Computed values

We ran HSE06 on r2SCAN geometries on an In atom (neighbours O at 2.17, 2.18, 2.19, 2.21 and 2.36 Å; H at 1.98 Å; nearest metal In at 2.98 Å; 1.98 Å from the defect) at an O vacancy holding one H (charge 0; as H on metal; the missing O was bonded to 1 In and 2 Ga; nearest metals Ga at 1.8 Å, Ga at 1.9 Å, In at 2.2 Å, Ga at 3.5 Å and Ga at 3.8 Å) in amorphous phase of In-Ga-Zn-O with 2:3:1 cation stoichiometry (remark: a learned potential made the glass; this form is never the stable one in HSE06) and found that its s-channel spin population in the atom's projector augmented-wave sphere is 0.008 electrons, its on-site p spin magnetisation within the PAW radius is 0.008 electrons and its d spin density integrated over the atom's PAW sphere is 0.002 electrons. When a Cl atom (bonded to Ta of the surface) of reacted SiHCl3 (split into Cl2HSi (on Ta) and Cl (on Ta)) on clean, distorted cubic TaN(100) surface (surface concentration Γ = 0.65 nm⁻²) is calculated with r2SCAN ΔSCF on r2SCAN+rVV10 geometries (remark: not checked against measurements; the thin slab distorts; the surface is metastable, as it has a lower form; the slab is probably too thin, so it may be 0.4 eV off; other products may be lower), the Cl 2p3/2 BE shift (after adding the work function of the surface without adsorbates, reference: Cl attached to Si in SiHCl₃ vapor) is -4.82 eV, the initial-state term of ΔEB(Cl 2p3/2) relative to Cl attached to Si in SiHCl₃ gas, after adding the work function Φ of the adsorbate-free surface is -2.20 eV and the screening term in ΔEB(Cl 2p3/2) relative to Si-bound Cl in SiHCl₃(g), with the adsorbate-free work function φ added to the Fermi-referenced EB is -2.62 eV. We ran harmonic transition-state theory on RPBE//rev-vdW-DF2 on the reaction Al(CH3CH(CH2)CH3)2Cl* → Al(CH3CH(CH2)CH3)Cl* + CH3CH(CH2)CH3* on Al-terminated θ-CuAl2(001) and found that its base-10 logarithm of the forward reaction rate constant in s⁻¹ at 200 °C is 5.8, its base-10 logarithm of the forward reaction rate constant in s⁻¹ at 300 °C is 6.9, its base-10 logarithm of the forward reaction rate constant in s⁻¹ at 400 °C is 7.7, its log10 of the backward rate constant in site⁻¹ s⁻¹ at 300 °C and unit coverages is 4.1 and its log10 of the reactive sticking coefficient at 300 °C is -9.3. We ran r2SCAN-D4//ωB97X-D3(BJ) on the gas-phase dissociative electron attachment e⁻ + Ti(vinyl)(OMe)3 → Ti(OMe)3 + C2H3⁻ (remark: not checked against measurements) and found that its minimum energy thermochemically required for the reaction at 0 K is 2.31 eV. We ran harmonic transition-state theory on rev-vdW-DF2 on CH₃CH(CH₃)OH* → CH₃CH(CH₃)O* + H* on Ir(111) (remark: this method missed its lab check on barriers) and found that its base-10 logarithm of the forward reaction rate constant in s⁻¹ at 200 °C is 7.0, its base-10 logarithm of the forward reaction rate constant in s⁻¹ at 300 °C is 8.0, its base-10 logarithm of the forward reaction rate constant in s⁻¹ at 400 °C is 8.6, its log10 of the backward rate constant in site⁻¹ s⁻¹ at 300 °C and unit coverages is 7.7 and its log10 of the reactive sticking coefficient at 300 °C is -1.6. We ran HSE on interstitial S (Sᵢ) diffusion in 4H-SiC (path: the lowest for long-range travel within one plane, charge 0) (remark: not checked against measurements) and found that its diffusion energy barrier is 1.43 eV. We ran rev-vdW-DF2 on atomic Rh adsorbed on Rh(111) precovered with 4.0 I per nm² (1.01 nm² cell) (remark: this method missed its lab check on clean surfaces) and found that its ΔEf (reference: Rh(s)) is 1.21 eV and its ΔE_ads relative to the clean surface (positive = weaker adsorption) is -0.34 eV. We ran LAK on r2SCAN geometries on an O atom (bonded to 2 In and 1 Zn; to 2 In and 2 Zn without the defect; 2.23 Å from the defect) at an O vacancy (charge +2; the missing O was bonded to 2 In and 2 Zn; nearest metals In at 2.4 Å, Zn at 2.4 Å, In at 2.4 Å, Zn at 2.5 Å and Zn at 3.2 Å) in a-InGaZnO₄ obtained at a quenching rate of 270 K ps⁻¹ (remark: such values missed their lab check; a learned potential made the glass) and found that its C_Q (e²qQ/h) of ¹⁷O is 4.14 MHz. When the complex formed by interstitial N and a P-on-N substitution in hexagonal GaN (charge +1, atom: Ga with 3 N at 1.87 to 2.26 Å, 1 P at 2.11 Å and 2 Ga at 2.59 to 2.62 Å, part of the defect) is calculated with r2SCAN ΔSCF (remark: such values missed their lab check, which had only other elements), the change in gallium 2p binding energy from its perfect-crystal value is 0.70 eV, the Ga 2p BE shift due to initial-state effects, relative to the perfect lattice is 1.11 eV and the final-state relaxation contribution to the Ga 2p BE shift from the perfect-lattice value is -0.41 eV. We ran DD-r2SCAN on Pt on Ga's site in zinc-blende GaAs [F-43m] (net spin 1 μB at charge 0 and 0 μB at charge -1) (remark: the spin is unsure; a lower electronic state was found; such values missed their lab check) and found that its vertical emission energy for radiative capture of an electron by the defect in charge state 0 is 0.45 eV, its vertical optical transition energy for electron ionization at q = -1 is 0.77 eV, its vertical photoluminescence energy for hole capture at charge -1 is 0.58 eV and its E_abs for hole photoemission to the valence band from q = 0 (vertical) is 0.90 eV. When Si3Ge (P-4m2) with Sn on 4.17% of the Si sites (1.5×10²¹ cm⁻³) (ordered alloy, periodic array of neutral dopants, site beside 2 Si and 2 Ge, at the undoped r2SCAN lattice, site symmetry mm2, no spin-orbit coupling) is calculated with TASK on r2SCAN geometries (remark: not checked against measurements; another form is close in energy, and other methods may prefer it), the dopant-induced VB edge shift (host-core reference) is 0.067 eV, the unfolded spectral weight of the valence band maximum is 96 %, the Sn character of the VBM is 6.8 %, the doping-induced conduction band edge shift (aligned at the host cores) is 0.001 eV, the unfolded weight at the conduction band edge Ec is 98 % and the projection of the CBM state onto Sn is 3.0 %. When a Zn atom (with a share of the trapped electrons; neighbours O at 1.92, 1.96 and 2.02 Å; nearest metal In at 2.67 Å; 1.98 Å from the defect) at an O vacancy (charge 0; the missing O was bonded to 2 In and 2 Zn; nearest metals In at 2.0 Å, Zn at 2.0 Å, Zn at 2.1 Å, In at 2.4 Å and Zn at 3.4 Å) in amorphous indium zinc oxide with an atomic In:Zn ratio of 1:2 is calculated with LAK ΔSCF on r2SCAN geometries (remark: not checked against measurements; a learned potential made the glass; it may ionize in a larger cell), the Zn 2p core-level shift (CLS) from the mean Zn binding energy in the pristine film is -0.17 eV. We ran PBEsol ΔSCF on r2SCAN+rVV10 geometries on a C atom (bonded to 3 H and N; C-N 1.42 Å; one of 2 alike) of intact adsorbed ZrCp(NMe2)3 on (2×2)-O/Ru(0001) (0.25 ML, hcp hollow) (surface concentration Γ = 0.99 nm⁻²) (remark: its lab check passed, but had no case like this) and found that its C 1s binding energy (referenced to the Fermi level, calibrated to one measured line) is 284.98 eV. When the transition state for diffusion of C into the Si-terminated C54-TiSi2(111) surface (axes a < b < c, 1.5 C atoms/nm², between its most stable site up to 2.15 Å deep and that 2.15 to 4.3 Å deep) is calculated with rev-vdW-DF2 (remark: the clean surface is partly reconstructed), the Δz of C from the topmost clean-surface atoms (positive outward) is -2.54 Å, the r(C–nearest Si) is 1.82 Å, the r(C–nearest Ti) is 1.93 Å and the Bader charge on C is -1.69 e. We ran rev-vdW-DF2 on atomic H on the Si-terminated tetragonal WSi2(112) surface (1.2 hydrogen atoms per square nanometre, energetically most favourable site) and found that its Δz of H from the topmost clean-surface atoms (positive outward) is 1.61 Å, its r(H–nearest Si) is 1.51 Å and its Bader charge on H is -0.58 e. When an In atom (bonded to 6 O; to 5 O without the defect; 3.88 Å from the defect) at interstitial H (charge +1; as a hydroxyl; nearest metals In at 2.6 Å, In at 2.7 Å, In at 2.8 Å, In at 2.9 Å and In at 3.0 Å) in amorphous indium gallium oxide with an atomic In:Ga ratio of 3:1 is calculated with r²SCAN (remark: such values missed their lab check, which had only other elements; a learned potential made the glass; includes a lasting rearrangement of the glass), the C_Q(¹¹⁵In) is 287 MHz and the quadrupolar asymmetry parameter ηQ is 0.38. When the dissociation of an isolated SbH₂I molecule into SbHI and H⁻ upon capture of a free electron is calculated with B2GP-PLYP-D3(BJ)//ωB97X-D3(BJ) (remark: not checked against measurements), the minimum energy thermochemically required for the reaction at 0 K is 2.06 eV. We ran r2SCAN ΔSCF on the complex formed by H at an interstitial site and a Si-on-Ga substitution in beta-Ga₂O₃ (charge 0, on the Ga site with 4 O at 1.84 to 1.87 Å, atom: Ga with 1 H at 1.74 Å and 4 O at 1.86 to 1.93 Å, 1.7 Å from the defect) (remark: such values missed their lab check, which had only other elements) and found that its Ga 2p BE shift referenced to the same crystallographic site in the pristine host is -0.24 eV, its Ga 2p XPS chemical shift vs. the mean of all gallium sites in the defect-free crystal is -0.19 eV, its initial-state contribution to the Ga 2p core-level shift relative to the same site in the perfect crystal is -0.16 eV and its final-state contribution to the Ga 2p core-level shift relative to the same site in the perfect crystal is -0.08 eV. We ran transition-state theory on RPBE//r2SCAN+rVV10 on the etch step (*Si)3Si• + SF6(g) → (*Si)3SiF + SF5(g) (the dangling bond taking F from SF6) on Si(111) capped by a monolayer of F, one on each topmost Si (lateral cell area of 1.15 nm²) (remark: r2SCAN+rVV10 missed its lab check on barriers; semilocal DFT tends to lower or remove radicals' barriers) and found that its log10(rate/s⁻¹) per free site, from the gas at 1 Torr and 25 °C is -2.2, its log10(rate/s⁻¹) per free site, from the gas at 1 Torr and 250 °C is 0.3 and its log10(rate/s⁻¹) per free site, from the gas at 1 Torr and 600 °C is 1.9. When the reaction CH3* + H* → CH4(g) (recombinative desorption) at the two atoms of one dimer (Si-CH3 and Ge-H) on otherwise Cl-covered Si(001)-2×1 (2.36 nm² cell) is calculated with HSE06-D3(BJ)//r2SCAN+rVV10 (remark: its k-points omit Γ, so the gap may be too wide; other bonds change too; the surface rearranged as it relaxed), the computed thin-slab band gap including surface states at the transition state is 2.00 eV, the computed thin-slab band gap including surface states after the reaction and removal of any gaseous product is 1.63 eV, the energy of the slab's highest occupied state with respect to vacuum after reaction and desorption of any gaseous byproduct is -6.46 eV and the post-reaction slab LUMO (vs. vacuum, any volatile product removed) is -4.83 eV. When the complex formed by H at an interstitial site and a Ge-on-Al substitution in α-Al₂O₃ (charge -2, C3 symmetry, local vibrational mode: the highest of 2, mainly a stretch of Ge-H) is calculated with r²SCAN (remark: rough, as the stretch pulls hard on its neighbours), the deuterium isotopic shift Δν in the harmonic approximation (D substituted for the defect H) is -704.2 1/cm and the harmonic H/D frequency ratio with the defect's H replaced by D is 1.404. We ran r2SCAN+rVV10 on wurtzite ZnO alloyed with Ca at 16.7% of the cation sites (no applied stress, one SQS realization with cell contents Zn₄₀Ca₈O₄₈) (remark: the same calculation in HSE06 missed its lab check) and found that its computed Eg (counting any defect levels) is 1.69 eV. We ran scalar-relativistic MP2 on an isolated pair of neutral F and Ti atoms (lowest electronic state found, head-on collision, by centre-of-mass energy) (remark: not checked against measurements) and found that its minimum approach distance at an energy of 1 eV is 1.292 Å, its minimum approach distance at an energy of 3 eV is 1.250 Å, its minimum approach distance at an energy of 10 eV is 1.148 Å, its minimum approach distance at an energy of 30 eV is 0.982 Å, its minimum approach distance at an energy of 100 eV is 0.754 Å and its minimum approach distance at an energy of 300 eV is 0.570 Å. When gaseous Si(iPr)4⁺ (doublet, cation of: tetraisopropylsilane) is calculated with ωB97X-D3(BJ), the minimum Si–C distance between central atom and ligand is 1.866 Å, the longest centre–ligand distance r_max(Si–C) is 2.217 Å, the smallest angle subtended at silicon by two bonded carbon atoms is 100 deg and the maximum bond angle θ(C-Si-C) is 119 deg. We ran r²SCAN on a Zn atom (bonded to 4 O at 1.95 to 2.03 Å) in amorphous phase of In-Ga-Zn-O with 1:1:4 cation stoichiometry (pristine structure from quench run 1) (remark: such values missed their lab check; a learned potential made the glass; the sign means little, as η is near 1) and found that its zinc-67 quadrupolar coupling C_Q is -16.0 MHz and its quadrupolar asymmetry parameter ηQ is 0.92. We ran rev-vdW-DF2//r2SCAN+rVV10 on AlMe3 adsorbed on bare bixbyite Y2O3(111) (adsorbed as the whole molecule, 0.52 per square nanometre) (remark: not checked against measurements; counts from the monomer, though the vapour can be largely dimers) and found that its adsorbate binding energy Eb (more negative = stronger binding) is -2.55 eV. We ran harmonic transition-state theory on optB88-vdW//rev-vdW-DF2 on bond scission in CCCC* to give CCC* and C* on the RhSi(011) slab terminated by Si atoms (structure type MnP, bulk cell with b < a < c) (remark: the same calculation in rev-vdW-DF2 missed its lab check on barriers) and found that its base-10 logarithm of the forward reaction rate constant in s⁻¹ at 200 °C is -10.7, its base-10 logarithm of the forward reaction rate constant in s⁻¹ at 300 °C is -6.7, its base-10 logarithm of the forward reaction rate constant in s⁻¹ at 400 °C is -3.9 and its log10 of the backward rate constant in site⁻¹ s⁻¹ at 300 °C and unit coverages is 5.7. When gaseous SiH3(nBu) (name: butylsilane) is calculated with ωB97M-V without VV10//ωB97X-D3(BJ), the permanent dipole moment (PDM) is 0.95 D. When an O vacancy with added Cl near the interface of amorphous SiO2 on amorphous InGaZnO4 (1.3 Å into the amorphous InGaZnO4 from interface 1) is calculated with HSE (remark: one site in one model; a lower structure may be missing; not checked against measurements), the binding energy Eb referenced to an isolated Cl atom, positive for a bound state, for the Fermi level at the valence band maximum of amorphous InGaZnO₄ is 0.47 eV, the binding energy of Cl relative to a free Cl atom (positive if bound), Fermi level at midgap of amorphous InGaZnO₄ is 1.78 eV and the energy released on binding a free Cl atom, with the Fermi level at the conduction-band minimum of amorphous InGaZnO₄ is 3.09 eV. We ran HSE06-D3(BJ)//r2SCAN+rVV10 on the etch step (*Ge)3GeF + HF(g) + HF(g) → (*Ge)2GeF2 + *GeH + HF(g) (HF breaking the Ge-Ge back bond, with a second HF as the proton's relay) on Ge(111), with one H on each top Ge atom (1.25 nm² cell) (remark: its k-points omit Γ, so the gap may be too wide) and found that its E_LUMO of the reacted slab (E_vac = 0, any gas product removed) is -3.50 eV. We ran PW6B95-D3(BJ)//ωB97X-D3(BJ) on the gas-phase ligand exchange PtCl2(CO)2 + AlH(CH3)2 → PtHCl(CO)2 + Al(CH3)2Cl (remark: not checked against measurements) and found that its heat of reaction ΔH at 298 K is -147.5 kJ mol⁻¹. We ran DD-RSH-CAM on a H-on-O substitution in anatase (TiO₂) (remark: a further charge may be stable; this method missed its lab check) and found that its maximum stable charge state, q_max is 1 e and its lower end of the stable charge-state range is 0.00 e.